{"compound": "Mg2Cd2AsSe2I", "space_group": "No. 1", "method": "SCAN0", "calculated band gap [eV]": 2.91}
{"compound": "Bi2SbTe", "space_group": "No. 166", "method": "HSE06", "calculated band gap [eV]": 0.00}
{"compound": "MgHf4Zn5", "space_group": "No. 123", "system": "(110) surface plane, 4.6 Å film", "method": "HSE06", "calculated band gap [eV]": 0.00}
{"compound": "inverse Heusler Mn2FeGa", "space_group": "No. 216", "system": "(110) surface plane, 4.0 Å film", "method": "PBEsol+DMFT", "calculated band gap [eV]": 0.00}
{"compound": "Ra2PdO3", "space_group": "No. 71", "method": "r²SCAN+D3(BJ)-ATM", "remark": "doubtful: the gap is so narrow that the bands may be crossed or inverted", "calculated band gap [eV]": 0.11}
{"compound": "V3Si2", "space_group": "P4/mbm", "system": "(100) surface, 12.6 Å film", "method": "r²SCAN", "calculated band gap [eV]": 0.00}
{"compound": "MgSnSi2O6", "space_group": "No. 146", "system": "two-dimensional structure, 3 layers", "method": "HSEsol", "calculated band gap [eV]": 2.67}
{"compound": "Mg2Pd3Zn4", "space_group": "No. 12", "method": "vdW-DF-cx", "calculated band gap [eV]": 0.00}
{"compound": "Mg2Zn3Ga4", "space_group": "No. 69", "system": "(110) surface plane, 8.8 Å film", "method": "HSE06", "calculated band gap [eV]": 0.00}
{"compound": "Nb8NiPt3", "space_group": "No. 107", "method": "vdW-DF3-opt2", "calculated band gap [eV]": 0.00}
{"compound": "CaCuSn", "space_group": "No. 189", "system": "(10-10) surface plane, 19.1 Å film", "method": "HSE06", "calculated band gap [eV]": 0.00}
{"compound": "Zn5SeTe4", "space_group": "No. 119", "system": "(100) surface plane, 8.5 Å film", "method": "HISS", "calculated band gap [eV]": 2.83}
{"compound": "CaGeO3 (calcium metagermanate)", "space_group": "No. 140", "method": "mTASK", "calculated band gap [eV]": 3.26}
{"compound": "GaAl2PAs2", "space_group": "No. 71", "method": "HSE06", "calculated band gap [eV]": 0.00}
{"compound": "HgMg2Te2Se", "space_group": "No. 156", "method": "HSE06", "calculated band gap [eV]": 1.12}
{"compound": "Ti3TaCoAl5", "space_group": "No. 99", "system": "(110) surface plane, 4.0 Å film", "method": "GGA-PBEsol", "remark": "doubtful", "calculated band gap [eV]": 0.00}